DFT results

[HSE06 on r2SCAN+rVV10 geometries] Pca2₁ HfO2 with 6.25% Ti on the cation sites, (111) layer under equibiaxial strain of +1%, one Hf30Ti2O64 special quasi-random cell, domain-wall-free switching through Pbcm with oxygen displaced across the cation layers: theoretical band gap (at the transition state) = 4.65 eV
[HSE06 hybrid DFT] GaN (wurtzite), Sc content 25% of cation sites, zero pressure, one Ga36Sc12N48 SQS (remark: this method missed its lab check): theoretical band gap (counting any defect levels) = 3.62 eV
[HSE06 on r2SCAN+rVV10 geometries] rutile TiO2 with 2 Ti replaced by Al and 1 oxygen vacancy in a supercell of 8 formula units, most stable configuration found, (110)-oriented film, 0% in-plane biaxial strain, Cm symmetry (remark: not checked against measurements): theoretical band gap = 3.80 eV
[r2SCAN meta-GGA] layered hexagonal (held flat) AlN with Sc on 16.7% of the cation sites, clamped to the wurtzite phase's (0001) plane at -3% biaxial strain, one quasi-random Al40Sc8N48 cell (remark: the same calculation in HSE06 missed its lab check): theoretical band gap (counting any defect levels) = 2.65 eV